Relaxed structures from a DFT study of interstitial H near the interface of amorphous HfO2 on monolayer WSe2

They can include metastable forms and reference structures, such as a clean host or a free molecule. Learned potentials proposed many of the starting structures, and made any amorphous part.

A periodic cell (H9Hf50O104Se32W16, charge -1), relaxed in r2SCAN+rVV10:
211
Lattice="13.1978 0 0 0 11.4296 0 0 0 20.1295" pbc="T T T"
H 9.919 1.348 0.342
Se 8.816 0.721 1.313
Se 6.982 3.497 1.52
Se 10.356 3.518 1.524
Se 8.661 6.409 1.517
Se 2.055 0.64 1.633
Se 5.372 0.652 1.636
Se 12.002 0.659 1.575
Se 0.42 3.509 1.573
Se 3.678 3.466 1.615
Se 2.039 6.383 1.602
Se 5.308 6.377 1.554
Se 11.981 6.371 1.563
Se 0.414 9.238 1.591
Se 10.325 9.234 1.558
Se 3.673 9.278 1.639
Se 7.026 9.311 1.583
W 8.69 2.514 3.132
W 11.96 2.567 3.229
W 0.387 5.409 3.248
W 3.679 5.402 3.235
W 7.016 5.422 3.166
W 10.312 5.426 3.194
W 5.354 8.295 3.22
W 8.648 8.3 3.213
W 11.962 8.271 3.237
W 10.277 11.178 3.178
W 2.028 2.546 3.283
W 5.359 2.562 3.261
W 2.044 8.284 3.277
W 0.411 11.123 3.292
W 7.007 11.142 3.341
W 3.699 11.151 3.32
Se 7.074 3.523 4.822
Se 10.273 3.514 4.848
Se 5.364 6.359 4.826
Se 8.651 6.37 4.838
Se 8.682 0.692 4.896
Se 11.914 0.661 4.899
Se 0.368 3.521 4.93
Se 3.685 3.513 4.913
Se 2.029 6.359 4.902
Se 11.923 6.366 4.904
Se 0.384 9.211 4.943
Se 3.721 9.209 4.94
Se 7.003 9.202 4.922
Se 10.296 9.251 4.879
Se 2.034 0.653 4.977
Se 5.377 0.7 4.993
H 5.859 6.644 7.027
H 2.89 5.789 7.067
O 5.452 3.448 7.253
H 8.484 7.064 7.286
H 0.366 0.365 7.517
O 3.544 6.107 7.707
O 0.127 10.873 7.714
O 0.947 2.089 7.766
O 10.977 2.518 7.817
O 6.149 6.306 7.891
Hf 5.964 1.721 8.044
O 8.401 7.73 7.984
O 2.818 9.393 8.191
O 4.026 0.97 8.275
O 7.968 1.357 8.443
O 13.101 5.045 8.5
O 1.044 7.678 8.543
Hf 12.691 3.167 8.611
Hf 5.001 4.705 8.716
O 11.94 8.649 8.906
O 6.03 11.138 8.921
O 10.683 6.397 9.025
Hf 2.399 1.898 9.076
O 3.175 3.801 9.135
Hf 2.993 7.525 9.113
Hf 0.657 9.662 9.103
Hf 9.921 2.022 9.336
Hf 10.012 8.265 9.293
O 5.01 8.531 9.335
Hf 4.077 10.487 9.276
Hf 6.835 7.479 9.468
O 8.769 3.747 9.595
Hf 12.737 6.701 9.556
O 5.817 2.893 9.681
O 9.866 11.214 9.7
O 8.109 9.198 9.845
O 2.097 11.406 9.796
Hf 7.802 11.229 9.866
O 11.761 1.338 10.245
O 0.844 2.925 10.229
O 6.492 5.472 10.183
O 4.08 6.05 10.21
O 11.296 3.643 10.326
Hf 9.918 5.186 10.59
O 1.639 6.251 10.603
O 2.25 9.048 10.622
O 8.787 7.028 10.712
O 13.05 10.578 10.922
Hf 7.29 3.325 11.005
Hf 2.359 4.37 10.991
O 8.37 1.449 11.08
O 3.177 2.114 11.116
O 13.119 8.026 11.194
O 10.486 8.979 11.207
O 4.281 10.767 11.344
Hf 11.157 11.112 11.324
O 11.567 6.071 11.394
O 6.387 7.84 11.575
O 7.052 10.496 11.677
Hf 12.633 2.652 11.795
Hf 1.692 10.998 11.826
Hf 5.227 6.066 11.891
O 8.848 4.344 12.11
Hf 1.718 7.745 12.132
Hf 8.44 8.744 12.057
O 6.276 1.906 12.285
Hf 4.376 1.285 12.419
O 0.872 4.241 12.375
O 3.75 4.686 12.385
O 3.818 7.807 12.448
O 6.322 4.437 12.514
Hf 5.271 9.367 12.596
O 0.749 1.245 12.652
O 11.241 1.252 12.708
Hf 11.69 7.659 12.653
O 9.36 10.663 12.863
Hf 7.628 0.519 13.114
O 1.356 9.498 13.163
O 11.779 3.713 13.332
O 2.94 0.162 13.354
O 9.729 8.044 13.493
O 0.434 7.097 13.603
O 5.595 11.292 13.617
O 7.14 8.932 13.7
O 11.899 9.522 13.673
O 8.544 2.248 13.787
Hf 7.835 4.223 13.924
O 3.681 2.474 13.983
Hf 0.03 5.05 14.126
O 7.966 6.224 14.092
O 11.433 6.195 14.146
O 5.219 6.306 14.062
Hf 10.523 2.405 14.233
Hf 4.265 4.357 14.427
Hf 1.863 1.529 14.461
O 2.663 5.596 14.593
O 4.79 8.995 14.623
O 0.682 3.129 14.827
Hf 10.212 10.031 14.778
O 6.224 3.876 15.068
O 9.596 4.258 15.124
Hf 6.629 7.536 15.092
Hf 0.325 9.389 15.065
O 7.702 11.348 15.099
Hf 9.742 6.489 15.15
O 10.253 0.646 15.25
Hf 3.489 7.286 15.266
O 1.2 11.24 15.438
Hf 5.62 10.728 15.561
O 2.061 8.6 15.777
O 10.152 8.342 15.932
O 11.918 10.288 16.041
O 11.496 2.604 16.081
O 13.145 5.187 16.146
O 7.942 6.833 16.441
O 5.185 7.1 16.415
O 2.276 2.081 16.471
O 4.209 3.983 16.525
O 6.056 1.133 16.628
O 6.669 9.348 16.6
O 12.899 8.004 16.805
O 3.998 11.07 16.8
Hf 8.286 0.778 16.925
O 8.114 2.865 16.852
Hf 0.233 3.219 16.89
Hf 11.393 0.58 17.108
Hf 6.185 3.403 17.07
O 10.209 5.832 17.075
O 2.942 6.582 17.085
O 9.597 10.608 17.111
Hf 10.083 3.728 17.245
Hf 1.937 0.146 17.402
O 0.072 1.19 17.588
Hf 1.673 8.008 17.835
Hf 10.787 8.917 17.787
O 9.95 1.681 17.95
Hf 12.366 6.122 17.895
O 6.438 5.142 18.044
Hf 3.201 3.121 18.087
O 11.891 4.094 18.154
Hf 4.727 6.482 18.245
Hf 8.157 6.438 18.333
O 1.376 9.953 18.304
Hf 5.07 0.507 18.42
O 1.408 3.781 18.357
O 7.304 0.062 18.528
O 5.22 2.581 18.649
O 8.862 8.382 18.58
Hf 7.071 9.438 18.574
O 11.686 10.572 18.702
O 3.103 1.131 18.778
O 8.998 4.575 18.907
O 0.791 6.616 18.877
O 11.266 7.416 18.912
O 6.454 7.501 18.903
O 3.592 8.091 18.929
H 12.61 10.468 18.991
O 3.622 4.967 19.143
O 5.243 10.093 19.145
H 4.087 8.922 19.167
H 2.705 5.287 19.268
H 8.504 3.998 19.507

A periodic cell (H9Hf50O104Se32W16, charge +1), relaxed in r2SCAN+rVV10:
211
Lattice="13.1978 0 0 0 11.4296 0 0 0 20.1295" pbc="T T T"
Se 6.941 3.486 1.54
Se 8.609 6.376 1.534
Se 1.978 0.624 1.643
Se 8.629 0.633 1.557
Se 11.922 0.639 1.612
Se 5.278 0.657 1.611
Se 3.608 3.45 1.63
Se 0.351 3.481 1.605
Se 10.29 3.482 1.558
Se 1.979 6.359 1.614
Se 5.252 6.355 1.573
Se 11.918 6.352 1.572
Se 0.35 9.216 1.607
Se 6.964 9.24 1.571
Se 10.278 9.225 1.581
Se 3.608 9.253 1.627
W 8.618 2.548 3.203
W 6.953 5.405 3.186
W 10.258 5.398 3.209
W 5.29 8.283 3.219
W 8.612 8.274 3.22
W 6.972 11.139 3.236
W 1.974 2.525 3.303
W 11.896 2.542 3.271
W 5.305 2.565 3.259
W 0.329 5.392 3.263
W 3.624 5.383 3.253
W 11.901 8.246 3.257
W 1.993 8.266 3.282
W 0.343 11.104 3.305
W 3.643 11.125 3.304
W 10.259 11.122 3.256
Se 5.305 6.358 4.841
Se 5.343 0.67 4.939
Se 8.611 0.665 4.905
Se 3.636 3.493 4.935
Se 6.997 3.523 4.858
Se 10.229 3.513 4.897
Se 1.975 6.344 4.919
Se 11.872 6.342 4.923
Se 8.595 6.351 4.854
Se 3.666 9.199 4.943
Se 6.956 9.218 4.886
Se 10.245 9.208 4.917
Se 1.991 0.624 4.981
Se 11.883 0.643 4.952
Se 0.321 3.506 4.951
Se 0.336 9.188 4.956
H 5.822 6.704 7.053
H 2.818 5.667 7.223
O 5.474 3.436 7.26
H 8.519 7.022 7.33
H 0.398 0.351 7.53
O 0.973 2.068 7.747
O 3.553 6.084 7.694
O 0.162 10.85 7.694
O 10.988 2.529 7.79
O 6.145 6.336 7.89
O 8.437 7.712 8.004
Hf 5.984 1.728 8.094
O 2.861 9.376 8.181
O 4.051 0.957 8.266
O 7.99 1.365 8.452
O 13.132 5.031 8.481
O 1.075 7.668 8.535
Hf 12.716 3.15 8.591
Hf 5.025 4.714 8.713
O 11.969 8.639 8.91
O 6.056 11.136 8.94
O 10.719 6.381 9.047
Hf 2.42 1.883 9.068
O 3.204 3.788 9.112
Hf 3.019 7.518 9.114
Hf 0.682 9.649 9.1
Hf 9.95 2.032 9.322
Hf 10.049 8.247 9.317
Hf 4.099 10.48 9.278
O 5.035 8.518 9.361
Hf 6.867 7.485 9.483
O 8.798 3.754 9.609
Hf 12.779 6.679 9.556
O 5.836 2.908 9.705
O 9.895 11.23 9.686
O 2.125 11.391 9.79
O 8.152 9.197 9.863
Hf 7.833 11.229 9.875
O 11.828 1.337 10.174
O 0.883 2.929 10.205
O 6.515 5.497 10.174
O 4.08 6.011 10.226
O 11.326 3.633 10.313
Hf 9.958 5.179 10.616
O 1.649 6.233 10.595
O 2.287 9.03 10.614
O 8.839 7.028 10.748
O 13.089 10.57 10.919
Hf 7.329 3.319 11.018
Hf 2.409 4.36 10.971
O 8.388 1.446 11.092
O 3.207 2.11 11.111
O 13.149 8.025 11.19
O 10.53 8.987 11.229
Hf 11.201 11.127 11.276
O 11.618 6.053 11.416
O 4.287 10.768 11.352
O 6.424 7.841 11.594
O 7.076 10.498 11.682
Hf 12.675 2.647 11.759
Hf 1.736 10.967 11.83
Hf 5.26 6.065 11.887
O 8.89 4.321 12.135
Hf 1.749 7.728 12.127
Hf 8.479 8.762 12.072
O 6.301 1.92 12.319
Hf 4.396 1.293 12.43
O 0.918 4.21 12.363
O 3.803 4.649 12.381
O 6.376 4.455 12.51
O 3.847 7.791 12.463
O 0.78 1.222 12.646
O 11.257 1.273 12.625
Hf 5.302 9.376 12.583
Hf 11.732 7.656 12.652
O 9.382 10.654 12.888
Hf 7.651 0.517 13.131
O 1.404 9.471 13.173
O 11.782 3.718 13.282
O 2.964 0.154 13.366
O 9.77 8.069 13.54
O 0.461 7.059 13.575
O 5.61 11.291 13.608
O 7.188 8.959 13.715
O 11.974 9.486 13.736
O 8.593 2.239 13.813
Hf 7.862 4.211 13.934
O 3.679 2.46 14.018
Hf 0.033 5.031 14.066
O 7.99 6.22 14.103
O 5.252 6.297 14.062
Hf 10.569 2.381 14.191
O 11.449 6.197 14.163
Hf 1.859 1.505 14.448
Hf 4.266 4.355 14.406
O 2.688 5.597 14.565
O 4.836 9.002 14.606
O 0.627 3.065 14.786
Hf 10.284 9.973 14.777
O 7.664 0.01 15.135
O 10.474 0.578 15.133
O 6.223 3.857 15.061
Hf 6.646 7.547 15.063
Hf 0.378 9.347 15.116
O 9.62 4.268 15.157
Hf 9.753 6.499 15.152
Hf 3.53 7.298 15.217
O 1.196 11.259 15.467
Hf 5.602 10.76 15.554
O 2.194 8.661 15.79
O 10.2 8.312 16.007
O 11.498 2.6 16.08
O 13.181 5.129 16.085
O 11.957 10.18 16.182
O 7.945 6.894 16.448
O 5.201 7.142 16.401
O 2.188 2.162 16.542
O 4.205 3.995 16.553
O 13.123 7.844 16.618
O 6.638 9.4 16.625
O 6.03 1.154 16.68
Hf 0.193 3.197 16.816
O 3.971 11.127 16.799
O 8.103 2.872 16.866
Hf 8.223 0.787 16.999
Hf 6.176 3.375 17.043
O 2.966 6.53 17.035
O 9.543 10.656 17.008
Hf 11.392 0.573 17.062
O 10.168 5.854 17.123
Hf 10.077 3.723 17.242
Hf 1.89 0.134 17.427
O 0.046 1.196 17.629
Hf 12.304 6.194 17.713
Hf 1.698 7.925 17.786
O 9.94 1.674 17.925
Hf 10.593 9.012 17.88
O 6.455 5.127 18.006
Hf 3.23 3.125 18.098
O 11.909 4.14 18.089
Hf 4.731 6.44 18.189
Hf 8.121 6.41 18.316
O 1.39 9.886 18.251
Hf 5.019 0.501 18.438
O 1.388 3.916 18.395
O 7.251 0.044 18.594
Hf 6.96 9.416 18.593
O 5.176 2.589 18.651
H 1.198 4.87 18.671
O 8.794 8.395 18.667
O 3.064 1.151 18.799
O 0.786 6.411 18.753
O 11.417 7.567 18.84
O 11.499 10.671 18.777
O 8.992 4.568 18.918
O 6.41 7.465 18.912
O 3.569 7.986 18.961
H 12.387 10.55 19.146
O 3.71 4.918 19.187
H 4.03 8.832 19.2
O 5.153 10.077 19.16
H 8.486 3.98 19.495
H 2.97 5.296 19.691

A periodic cell (H9Hf50O104Se32W16, net moment 1 μB), relaxed in r2SCAN+rVV10:
211
Lattice="13.1978 0 0 0 11.4296 0 0 0 20.1295" pbc="T T T"
H 9.75 1.254 0.321
Se 8.754 0.694 1.385
Se 6.973 3.509 1.512
Se 10.351 3.525 1.526
Se 8.653 6.405 1.518
Se 10.325 9.23 1.545
Se 2.04 0.64 1.625
Se 5.335 0.662 1.617
Se 11.998 0.658 1.574
Se 0.409 3.508 1.572
Se 3.664 3.474 1.605
Se 2.033 6.381 1.595
Se 5.294 6.377 1.553
Se 11.976 6.37 1.559
Se 0.408 9.231 1.586
Se 3.661 9.272 1.625
Se 7.008 9.275 1.571
W 8.673 2.561 3.143
W 5.356 2.577 3.244
W 11.951 2.564 3.234
W 0.384 5.41 3.245
W 3.668 5.402 3.234
W 7 5.423 3.165
W 10.307 5.424 3.19
W 5.34 8.294 3.215
W 8.657 8.304 3.203
W 11.95 8.27 3.232
W 10.306 11.15 3.19
W 2.022 2.544 3.277
W 2.039 8.28 3.272
W 0.397 11.122 3.283
W 3.687 11.147 3.305
W 6.973 11.128 3.294
Se 7.058 3.532 4.828
Se 5.35 6.363 4.827
Se 8.644 6.372 4.832
Se 8.664 0.685 4.851
Se 11.918 0.661 4.909
Se 0.367 3.521 4.927
Se 3.68 3.51 4.911
Se 10.272 3.522 4.858
Se 2.022 6.359 4.905
Se 11.921 6.364 4.902
Se 0.378 9.21 4.938
Se 3.711 9.213 4.937
Se 6.999 9.208 4.908
Se 10.294 9.246 4.881
Se 2.026 0.65 4.968
Se 5.367 0.699 4.966
H 5.811 6.682 7.044
H 2.81 5.704 7.188
O 5.46 3.447 7.251
H 8.493 7.026 7.315
H 0.373 0.369 7.532
O 3.532 6.098 7.695
O 0.134 10.87 7.7
O 0.947 2.094 7.761
O 10.985 2.512 7.816
O 6.128 6.323 7.887
O 8.404 7.718 7.985
Hf 5.965 1.73 8.076
O 2.826 9.393 8.181
O 4.025 0.973 8.266
O 7.971 1.359 8.441
O 13.108 5.053 8.481
O 1.048 7.682 8.54
Hf 12.695 3.177 8.615
Hf 4.998 4.713 8.717
O 11.942 8.65 8.902
O 6.031 11.143 8.925
O 10.687 6.398 9.023
Hf 2.398 1.9 9.075
O 3.173 3.805 9.128
Hf 2.996 7.531 9.115
Hf 0.657 9.664 9.103
Hf 9.928 2.022 9.342
Hf 10.015 8.265 9.299
O 5.01 8.532 9.334
Hf 4.077 10.489 9.274
Hf 6.836 7.482 9.472
O 8.775 3.749 9.594
Hf 12.742 6.702 9.555
O 5.811 2.903 9.693
O 9.872 11.213 9.705
O 8.111 9.198 9.839
O 2.096 11.406 9.788
Hf 7.809 11.227 9.867
O 0.844 2.929 10.229
O 6.495 5.476 10.174
O 4.079 6.047 10.21
O 11.754 1.342 10.266
O 11.306 3.649 10.321
Hf 9.924 5.189 10.59
O 1.638 6.251 10.601
O 2.257 9.047 10.614
O 8.793 7.03 10.715
O 13.056 10.583 10.921
Hf 7.3 3.329 11.008
Hf 2.362 4.371 10.993
O 8.377 1.451 11.079
O 3.178 2.114 11.111
O 13.122 8.031 11.19
O 10.49 8.98 11.209
O 4.278 10.771 11.342
Hf 11.161 11.11 11.336
O 11.573 6.075 11.393
O 6.388 7.841 11.573
O 7.059 10.498 11.674
Hf 12.636 2.654 11.803
Hf 1.699 11.007 11.823
Hf 5.229 6.066 11.889
O 8.856 4.341 12.11
Hf 1.719 7.748 12.128
Hf 8.444 8.745 12.059
O 6.282 1.91 12.284
Hf 4.381 1.292 12.418
O 0.876 4.243 12.379
O 3.756 4.683 12.386
O 3.818 7.807 12.444
O 6.333 4.443 12.511
Hf 5.27 9.369 12.589
O 11.253 1.244 12.733
O 0.757 1.25 12.653
Hf 11.694 7.661 12.653
O 9.366 10.666 12.866
Hf 7.634 0.522 13.111
O 1.36 9.506 13.16
O 11.782 3.714 13.341
O 2.945 0.168 13.354
O 9.733 8.048 13.496
O 0.439 7.102 13.603
O 5.599 11.296 13.609
O 7.139 8.935 13.696
O 11.901 9.531 13.667
O 8.552 2.249 13.789
Hf 7.844 4.224 13.923
O 3.687 2.477 13.985
Hf 0.036 5.053 14.131
O 7.974 6.226 14.086
O 11.439 6.199 14.149
O 5.221 6.306 14.058
Hf 10.528 2.405 14.244
Hf 4.27 4.36 14.429
Hf 1.87 1.534 14.462
O 2.666 5.596 14.595
O 4.787 8.999 14.616
O 0.688 3.133 14.837
Hf 10.217 10.037 14.778
O 6.232 3.876 15.068
O 9.602 4.261 15.132
Hf 9.747 6.494 15.149
Hf 6.63 7.533 15.078
Hf 0.331 9.403 15.054
O 7.705 11.34 15.096
O 10.223 0.655 15.288
Hf 3.487 7.29 15.262
O 1.21 11.244 15.441
Hf 5.624 10.73 15.547
O 2.05 8.596 15.782
O 10.156 8.349 15.931
O 11.922 10.305 16.032
O 11.5 2.6 16.096
O 13.146 5.192 16.155
O 7.943 6.84 16.432
O 5.187 7.103 16.407
O 2.284 2.081 16.476
O 4.219 3.985 16.529
O 6.069 1.131 16.623
O 6.673 9.345 16.583
O 12.881 8.017 16.83
O 4.007 11.07 16.798
Hf 8.303 0.775 16.916
O 8.129 2.859 16.861
Hf 0.239 3.223 16.896
Hf 11.399 0.581 17.127
Hf 6.194 3.396 17.065
O 10.201 5.838 17.089
O 2.945 6.587 17.086
O 9.608 10.603 17.145
Hf 10.091 3.729 17.252
Hf 1.942 0.148 17.404
O 0.081 1.191 17.597
Hf 1.677 8.011 17.839
Hf 10.812 8.911 17.783
Hf 12.37 6.124 17.907
O 9.963 1.683 17.991
O 6.449 5.137 18.041
Hf 3.211 3.118 18.086
O 11.895 4.098 18.167
Hf 4.736 6.48 18.232
Hf 8.17 6.435 18.316
O 1.383 9.956 18.317
Hf 5.08 0.5 18.406
O 1.418 3.777 18.367
O 7.318 0.059 18.527
Hf 7.087 9.432 18.538
O 8.871 8.373 18.588
O 5.232 2.574 18.651
O 11.72 10.56 18.709
O 3.115 1.127 18.783
O 9 4.571 18.919
O 0.798 6.618 18.886
O 11.27 7.415 18.933
O 6.461 7.499 18.899
O 3.602 8.089 18.931
H 12.66 10.443 18.945
O 3.628 4.97 19.144
H 2.706 5.287 19.237
H 4.104 8.92 19.155
O 5.266 10.093 19.151
H 8.46 3.988 19.47

A periodic cell (H9Hf50O104Se32W16, net moment 1 μB), relaxed in r2SCAN+rVV10:
211
Lattice="13.1978 0 0 0 11.4296 0 0 0 20.1295" pbc="T T T"
Se 5.261 0.699 1.518
Se 6.902 3.509 1.536
Se 8.574 6.409 1.511
Se 1.963 0.634 1.645
Se 8.586 0.654 1.56
Se 11.896 0.67 1.589
Se 0.325 3.51 1.598
Se 3.587 3.479 1.621
Se 10.259 3.507 1.552
Se 1.957 6.379 1.605
Se 5.21 6.38 1.56
Se 11.892 6.375 1.564
Se 0.32 9.233 1.595
Se 3.564 9.296 1.638
Se 6.928 9.279 1.568
Se 10.251 9.255 1.565
W 8.588 2.575 3.193
W 3.597 5.412 3.248
W 6.925 5.45 3.171
W 10.22 5.429 3.196
W 5.253 8.307 3.207
W 8.592 8.301 3.203
W 11.867 8.273 3.244
W 10.248 11.147 3.241
W 6.878 11.202 3.23
W 1.947 2.547 3.287
W 5.271 2.526 3.25
W 11.869 2.562 3.262
W 0.308 5.422 3.258
W 1.941 8.274 3.277
W 0.291 11.118 3.291
W 3.701 11.201 3.289
Se 6.959 3.545 4.839
Se 5.279 6.391 4.836
Se 8.564 6.385 4.844
Se 1.976 0.636 4.95
Se 8.573 0.687 4.886
Se 0.297 3.527 4.94
Se 3.609 3.508 4.919
Se 10.198 3.541 4.882
Se 1.95 6.364 4.924
Se 11.837 6.367 4.91
Se 0.298 9.209 4.946
Se 3.632 9.243 4.922
Se 10.213 9.237 4.905
Se 6.923 9.251 4.866
Se 5.35 0.717 5.023
Se 11.856 0.672 4.95
H 5.875 6.669 7.044
H 2.902 5.735 7.107
O 5.465 3.443 7.262
H 8.519 7.066 7.31
H 0.419 0.351 7.505
O 0.992 2.071 7.749
O 3.579 6.092 7.701
O 0.174 10.857 7.694
O 10.989 2.539 7.789
O 6.183 6.316 7.895
Hf 6.003 1.713 8.038
O 8.442 7.734 8.008
O 2.86 9.38 8.19
O 4.07 0.958 8.273
O 8.008 1.363 8.455
O 13.128 5.021 8.501
O 1.08 7.664 8.528
Hf 12.725 3.134 8.588
Hf 5.043 4.705 8.718
O 11.977 8.641 8.909
O 6.073 11.137 8.937
O 10.718 6.387 9.045
Hf 2.442 1.89 9.066
O 3.217 3.795 9.122
Hf 3.029 7.513 9.103
Hf 0.701 9.648 9.084
Hf 9.952 2.034 9.316
Hf 10.054 8.254 9.318
O 5.05 8.519 9.342
Hf 4.119 10.478 9.276
Hf 6.874 7.487 9.483
O 8.803 3.755 9.608
Hf 12.782 6.681 9.55
O 5.861 2.903 9.687
O 9.902 11.232 9.685
O 2.146 11.395 9.79
O 8.159 9.202 9.877
Hf 7.838 11.234 9.884
O 11.853 1.337 10.146
O 0.897 2.927 10.206
O 6.53 5.498 10.192
O 4.101 6.033 10.225
O 11.323 3.627 10.325
Hf 9.957 5.181 10.612
O 1.666 6.239 10.585
O 2.296 9.03 10.619
O 8.848 7.033 10.752
O 13.098 10.563 10.901
Hf 7.327 3.316 11.01
Hf 2.413 4.366 10.971
O 8.396 1.448 11.093
O 3.228 2.12 11.111
O 13.161 8.016 11.19
O 10.539 8.998 11.23
O 4.327 10.758 11.346
Hf 11.219 11.136 11.258
O 11.62 6.052 11.405
O 6.43 7.847 11.599
Hf 12.683 2.658 11.75
O 7.091 10.495 11.705
Hf 1.739 10.958 11.814
Hf 5.266 6.074 11.896
O 8.879 4.336 12.135
Hf 1.764 7.721 12.126
Hf 8.49 8.76 12.084
O 6.318 1.914 12.325
Hf 4.418 1.28 12.413
O 0.91 4.231 12.35
O 3.787 4.684 12.39
O 6.353 4.443 12.515
O 3.859 7.803 12.487
O 0.781 1.215 12.62
O 11.247 1.292 12.591
Hf 11.745 7.65 12.645
Hf 5.322 9.371 12.614
O 9.382 10.649 12.915
Hf 7.66 0.515 13.151
O 1.407 9.467 13.161
O 2.981 0.141 13.34
O 11.804 3.714 13.299
O 9.792 8.055 13.535
O 0.475 7.061 13.581
O 5.619 11.286 13.633
O 7.205 8.926 13.742
O 11.986 9.479 13.729
O 8.604 2.234 13.817
Hf 7.843 4.208 13.93
O 3.707 2.46 13.988
Hf 0.057 5.029 14.085
O 11.469 6.182 14.146
O 5.271 6.306 14.082
Hf 10.584 2.384 14.187
O 8.001 6.209 14.154
Hf 1.886 1.494 14.413
Hf 4.27 4.358 14.415
O 2.688 5.61 14.575
O 4.863 9.002 14.642
O 0.69 3.08 14.75
Hf 10.302 9.957 14.774
O 10.568 0.568 15.092
O 6.223 3.859 15.085
O 9.588 4.231 15.133
Hf 6.679 7.53 15.131
Hf 0.398 9.345 15.097
O 7.656 0.04 15.165
Hf 9.8 6.471 15.17
Hf 3.547 7.307 15.231
O 1.187 11.255 15.425
Hf 5.614 10.756 15.587
O 2.229 8.707 15.775
O 10.147 8.306 16.021
O 11.489 2.646 16.107
O 13.122 5.061 16.119
O 11.957 10.139 16.189
O 5.212 7.109 16.434
O 2.232 2.105 16.464
O 4.18 4.005 16.546
O 7.984 6.793 16.533
O 13.179 7.817 16.579
O 6.022 1.181 16.72
O 6.652 9.385 16.658
Hf 0.289 3.138 16.796
O 3.982 11.119 16.805
O 8.08 2.908 16.914
Hf 11.396 0.563 17.037
Hf 8.205 0.801 17.036
O 10.419 5.738 16.999
O 2.952 6.565 17.036
O 9.537 10.68 16.963
Hf 6.121 3.397 17.083
Hf 10.001 3.714 17.182
Hf 1.919 0.131 17.384
O 0.048 1.164 17.577
Hf 12.442 6.259 17.713
Hf 1.742 8.013 17.813
O 9.937 1.672 17.907
Hf 10.523 9.021 17.894
Hf 3.146 3.141 18.107
O 6.38 5.129 18.104
Hf 4.66 6.437 18.231
O 1.329 3.749 18.35
O 11.905 4.054 18.28
O 1.347 9.94 18.262
Hf 8.008 6.439 18.434
Hf 5 0.551 18.48
O 7.25 0.049 18.622
O 5.146 2.622 18.688
O 8.736 8.419 18.697
Hf 6.911 9.443 18.651
O 3.038 1.15 18.784
O 0.804 6.633 18.839
O 11.346 7.535 18.768
O 11.472 10.67 18.762
O 9.008 4.632 18.881
O 6.341 7.49 18.96
O 3.578 8.05 18.951
H 12.361 10.543 19.128
H 12.129 3.766 19.177
O 3.509 4.979 19.159
H 4.059 8.891 19.195
O 5.108 10.106 19.164
H 2.595 5.315 19.272
H 8.566 4.035 19.504
